[rev-vdW-DF2] amorphous SiO2 with 4.1 OH per nm², band of the antisymmetric C-H stretch of CH2 bonded to C and N (the lower in wavenumber of 2 such; one mode per cell) at the reacting site before the step O-H* + (O)2Hf(NEtMe)2* → (O)3Hf(NEtMe)* + HNEtMe (earlier: Hf(NEtMe)4 binds at O-H and loses NEtMe as HNEtMe, then the grafted group loses NEtMe as HNEtMe to another O-H), 1.5 nm² cell (remark: not checked against measurements; one small patch, and a learned potential made the glass): IR intensity per cell from the dynamic dipole normal to the surface = 18 km/mol